Simulation summary

Ru(0001) surface, no adsorbates or surface termination groups, reaction ZnEt* → Zn* + Et* (further dissociation; following ZnEt2 → ZnEt* + Et*; the grafted Zn is bonded to three Ru of the surface), in-plane supercell area 1.01 nm² by r²SCAN+rVV10 => zero-point correction to the activation barrier -0.04 eV, zero-point correction to the reaction energy -0.05 eV
an isolated pair of neutral Be and Ne atoms, lowest electronic state found, relative to the separate atoms by scalar-relativistic MP2 (remark: not checked against measurements) => interaction energy (0.25 Å apart) 639.0 eV, interaction energy (0.3 Å apart) 440.3 eV, interaction energy (0.35 Å apart) 323.0 eV, interaction energy (0.4 Å apart) 248.8 eV, interaction energy (0.45 Å apart) 192.3 eV, interaction energy (0.5 Å apart) 145.7 eV
Nb(CH₃)₂Cl(a) → Nb(CH₃)Cl(a) + CH₃(a) at the Si-terminated NbSi₂(10-12) surface by harmonic transition-state theory on rev-vdW-DF2 (remark: this method missed its lab check on barriers) => log10 of the backward rate constant in s⁻¹ (300 °C, per site at unit coverages) 3.2
*SiH₂I₂ → *SiH₂I + *I on C54-TiSi₂(111) (Si-terminated) by rev-vdW-DF2 (remark: this method missed its lab check; a pose with a barely broken bond is lower; it probably has a faster way to split) => activation barrier from the adsorbed reactant 0.36 eV
hafnium zirconate (space group Pc), (Y_Hf–Hᵢ) defect complex, polar orthorhombic phase, Hf and Zr in alternate (001) planes, charge 0, C1 symmetry, local vibrational mode: the highest of 2, mainly a stretch of O-H by r2SCAN meta-GGA => isotope shift of the harmonic wavenumber (D in place of the defect's H) -979.3 cm-1, harmonic H/D wavenumber ratio (D in place of the defect's H) 1.376, isotope shift of the harmonic wavenumber (¹⁸O in place of ¹⁶O at an O 0.97 Å from the defect's H) -11.1 cm-1
ZrO₂:Y (Pca2₁, Y on 12.5% of cation sites, 3.12% of O sites vacant for charge balance), dopants filling adjacent (010) cation planes in turn, no applied stress, Zr₂₈Y₄O₆₂ model cell, single-domain crystal, axis convention: 1 the longest axis, 3 parallel to P on the fluorite-referenced branch by r²SCAN+rVV10 (remark: not checked against measurements; the polar phase is strongly distorted; functionals disagree widely) => piezoelectric constant e33 -0.40 C/m²
amorphous In-Ga-Zn-O (In:Ga:Zn = 5:1:6), O atom (bonded to 2 In and 1 Zn at 1.89 to 2.03 Å), quenched, defect-free, sample ID 3 by r²SCAN with semicore states (remark: such values missed their lab check; a learned potential made the glass) => quadrupole coupling C_Q of ¹⁷O 5.44 MHz
gas-phase reaction of Nb(OH) with a free electron to produce Nb and the OH⁻ anion by B2GP-PLYP-D3(BJ)//ωB97X-D3(BJ) (remark: not checked against measurements) => thermochemical threshold energy at 0 K 3.04 eV
gaseous Ta(O)H2, name: dihydridooxotantalum by r²SCAN-D4//ωB97X-D3(BJ) (remark: not checked against measurements; a ground state's spin is unsure) => adiabatic electron affinity 1.30 eV, anion vertical detachment energy 1.57 eV
gas-phase reaction of V(NH₂) with a free electron to produce V and the NH₂⁻ anion by PBE0-D3(BJ)//ωB97X-D3(BJ) (remark: not checked against measurements; a ground state's spin is unsure) => thermochemical threshold energy at 0 K 3.25 eV
Si(111) with one F on each top Si atom, etch step (*Si)2SiF2 + HF(g) → (*Si)SiF3 + *SiH (HF breaking the Si-Si back bond; once the site has reacted with 1 F2), 1.15 nm² slab cell by HSE06-D3(BJ)//r²SCAN+rVV10 with a CCSD(T) cluster correction (remark: not checked against measurements; an adsorbed atom starts beneath the surface) => adsorption energy before reaction (negative if bound) -0.13 eV
the gas-phase ion-pair formation e⁻ + CF2BrCF2Br → CF2BrCF2⁺ + Br⁻ + e⁻, parent molecule: 1,2-dibromotetrafluoroethane by ωB97M-V//ωB97X-D3(BJ) (remark: not checked against measurements) => thermochemical threshold energy at 0 K 8.29 eV
In,Ta-codoped polar orthorhombic Hf₀.₅Zr₀.₅O₂ (Pca2₁) with 6.25% In and 6.25% Ta on the cation sites, fully relaxed Hf₁₄Zr₁₄In₂Ta₂O₆₄ supercell, one special quasi-random structure by DFT (PBEsol) (remark: not checked against measurements) => lattice constant a 5.244 Å, lattice constant b 5.029 Å, lattice constant c 5.057 Å
amorphous Si3N4, reaction Si-N + NH3 → Si-NH2 + H-N of one molecule with one Si-N bond, at one 1.74 Å bond picked as typical, with the attacked Si bonded to 4 N, and the leaving N to 3 Si at angles of 118° and 124° to the bond by transition-state theory on r²SCAN+rVV10 (remark: not checked against measurements; a learned potential made the glass; other bonds change too; may be several orders of magnitude too high; the highest of 2 saddles; the attacked bond doesn't fully break; a higher saddle may lie on the way; no tunnelling or back reaction) => log10 of the rate per bond in s⁻¹ (in equilibrium with the gas at 1 bar, 25 °C) -48.3
amorphous InGaZnO₄, In atom (bonded to 5 O; to 6 O without the defect; 2.45 Å from the defect) at an O vacancy holding one H (charge +1; as H on metal; the missing O was bonded to 1 In, 1 Ga and 2 Zn; nearest metals Ga at 1.9 Å, Zn at 2.3 Å, Zn at 2.4 Å, In at 2.5 Å and Zn at 3.2 Å) by LAK on r²SCAN geometries (remark: such values missed their lab check, which had only other elements; a learned potential made the glass) => quadrupole coupling C_Q of ¹¹⁵In -254 MHz
cobalt monoaluminide (space group Pm-3m), freestanding nanowire (growth direction [110], diameter 1.31 nm), 48-atom Al₂₄Co₂₄ repeat unit by DFT (PBEsol) => mean change in bond length on relaxing from the ideal cut -0.8 %, largest distance between nuclei across the wire 12.5 Å
CuAu-ordered GaAlAs2 (space group P-4m2), Ir on Al's site, an ordered alloy by r2SCAN meta-GGA (remark: the spin is unsure) => unpaired electrons (charge +2) 0.0, unpaired electrons (charge -2) 2, local moment on the Ir atom (charge -2, in its PAW sphere) 0.88 μB
the gas-phase dissociation IrCp(CO)2 → Ir(CO)2 + Cp by PBE0-D3(BJ)//ωB97X-D3(BJ) (remark: not checked against measurements) => bond dissociation energy at 0 K 4.13 eV
gaseous Ti(NEtMe)4, name: tetrakis(ethylmethylamido)titanium by ωB97X-D3(BJ) => zero-point energy 12.071 eV
free pair of neutral silicon and phosphorus atoms, for the lowest-energy unrestricted determinant found by scalar-relativistic CCSD(T) (remark: unlike r2SCAN's) => net number of unpaired spins (0.3 Å apart) 3
atomic H adsorbed on fluorinated monoclinic HfO2(001), with 7.6 bridging F per nm², 0.95/nm² coverage by r²SCAN+rVV10 (remark: one of several forms of this termination; the surface is metastable, as it has a lower form) => shortest bond from adsorbate H to surface O 0.96 Å
iridium (space group Fm-3m), C-N interstitial pair, supercell of 108 sites, d(C–N) = 2.16 Å, 3 host neighbors in common, CN(C–Ir) = 6, CN(N–Ir) = 4 by RPBE on rescaled r²SCAN geometries (remark: not checked against measurements; may not be converged with the cell's size) => binding energy (positive if they attract) -1.249 eV
gallium mononitride, Rh_Ga, net magnetization 1 μB (q = +1), 2 μB (q = 0) by DD-r²SCAN => mass-weighted displacement ΔQ between the charge states (+1/0) 1.44 amu^½ Å, largest displacement of an atom between the charge states (+1/0) 0.15 Å
amorphous In-Ga-Zn-O (In:Ga:Zn = 2:1:1), O atom (bonded to 3 In and 1 Ga; 2.46 Å from the defect) at interstitial H (charge +1; as a hydroxyl; nearest metals Zn at 2.4 Å, Ga at 2.5 Å, In at 2.6 Å, In at 2.7 Å and In at 2.7 Å) by r2SCAN meta-GGA (remark: not checked against measurements; a learned potential made the glass; without the cell's charged background, about 0.2 eV higher per unit of positive charge; with the core hole its sign may differ) => initial-state O 1s binding-energy shift (relative to its element's mean in the defect-free film) -0.03 eV, initial-state O 1s binding-energy shift (relative to the same atom without the defect) 0.16 eV
gas-phase reaction W(CO)5(N2) → W(CO)5 + N2 by a collision-limit estimate on ωB97M-V//PBE0-D3(BJ) (remark: not checked against measurements) => log10 of an upper bound on the high-pressure rate constant in s⁻¹ (200 °C) 7.4, log10 of an upper bound on the high-pressure rate constant in s⁻¹ (300 °C) 9.2, log10 of an upper bound on the high-pressure rate constant in s⁻¹ (400 °C) 10.4
free pair of neutral indium and gold atoms, head-on approach along the lowest potential curve found, at the stated c.m. energy by scalar-relativistic ωB97M-V (remark: not checked against measurements) => distance of closest approach (at 1 eV) 2.008 Å, distance of closest approach (at 3 eV) 1.923 Å, distance of closest approach (at 10 eV) 1.755 Å, distance of closest approach (at 30 eV) 1.542 Å, distance of closest approach (at 100 eV) 1.271 Å, distance of closest approach (at 300 eV) 1.013 Å
the gas-phase abstraction WCl5 + CH3 → WCl4 + CH3Cl by r²SCAN-D4//ωB97X-D3(BJ) (remark: the same calculation in ωB97M-V missed its lab check on transition metals' reaction enthalpies; strong spin-orbit coupling is left out) => reaction enthalpy at 298 K -64.2 kJ/mol
F dopant at the O site of amorphous Ga-Zn-O with cation ratio Ga:Zn = 1:1, charge -1, as a fluoride ion, with two electrons trapped near it, with F bonded to Ga at 1.88 Å, Ga at 2.01 Å by r2SCAN meta-GGA (remark: a learned potential made the glass; the ion has left its site, so it's more like an interstitial near a neutral vacancy) => highest harmonic wavenumber of the defect's atoms, with the host held 481 cm-1, Bader charge of that F -0.80 e
monoclinic (P21/c) Hf0.5Zr0.5O2 with Zn on 3.12% of the cation sites and compensating vacancies on 1.56% of the O sites, clamped to the polar phase's (001) plane at 0% biaxial strain, in its own lowest orientation, one quasi-random Zr16Hf15ZnO63 cell by r²SCAN+rVV10 => volume per cation site 34.39 Å³, mean in-plane stress (positive if tensile) -0.8 GPa
amorphous oxide of In and Ga in the atomic ratio 3:1, In atom (neighbours O at 2.07, 2.07, 2.12, 2.18 and 2.34 Å; nearest metal In at 3.08 Å; 3.35 Å from the defect) at interstitial H (charge +1; as a hydroxyl; nearest metals Ga at 2.3 Å, In at 2.6 Å, In at 2.8 Å, In at 3.0 Å and In at 3.0 Å) by HSE06 on r²SCAN geometries (remark: such values missed their lab check, which had only other elements; a learned potential made the glass) => quadrupole coupling C_Q of ¹¹⁵In -186 MHz, field-gradient asymmetry η 0.54
AlH(Me-amd) adsorbed on Rh(111), Me-amd: N,N'-dimethylacetamidinate by rev-vdW-DF2 (remark: this method missed its lab check) => formation energy (against Al(s), CH4(g), NH3(g) and H2(g)) 0.83 eV
coincidence interface of Cu(111) with N-terminated wurtzite AlN(000-1), domain-matched at 13:9 surface unit cells, 13.9° twist, AlN carrying strains of -2.2% and -2.2% by RPBE (remark: not checked against measurements; an idealized interface; the clean interface may be only metastable) => work of cleaving inside the Cu, leaving its interfacial layer attached 2.47 J/m²